First-principles data

crystal & space group & system & method & remark & result \\
\hline
AlN(0001) with a mixed termination of 75% Al–OH and 25% Al–H$_2$O, after Br replaces 9.0 × 10¹⁴ OH per cm² & - & periodic surface cell, 1.00 nm² in area & r²SCAN+rVV10 & a rebuilt layer, which a real surface needn't reach; the polar slab has an unscreened field; the starting surface has a lower form & vacuum level shift relative to the unmodified surface, referenced to the electrostatic potential deep in the slab 1.90 eV \\
gaseous LaCl2(OEt) & - & name: dichloro(ethoxo)lanthanum & binary-encounter-Bethe (BEB) theory on G0W0 levels//ωB97X-D3(BJ) & not checked against measurements & total electron impact ionisation cross-section at 100 eV 19.6 Å²; total electron impact ionisation cross-section at 200 eV 15.4 Å²; total electron impact ionisation cross-section at 500 eV 8.89 Å²; total electron impact ionisation cross-section at 1000 eV 5.36 Å² \\
initially bare CoSi2(111), ending in a Si-Co-Si trilayer, after adsorbing 0.9 I per nm² & - & reaction I(g) → I(surface), 1.10 nm² cell & RPBE//r²SCAN+rVV10 & not checked against measurements & average ΔE of reaction over the coverage range from zero to the present coverage -2.01 eV \\
C & Fd-3m & Pt on C's site, charge -2, spin 1, about C3v symmetry, nucleus: C with 4 C at 1.51 to 1.56 Å, 3.86 Å from the atom with the most spin, mean of 3 alike & PBEsol on HSE06 geometries & the ground state is unsure & isotropic HFCC for ¹³C 7.96 MHz; b(¹³C) (where A∥ = a + 2b) 0.59 MHz; spin-up minus spin-down electron count in the atom's Voronoi cell 0.009 electrons \\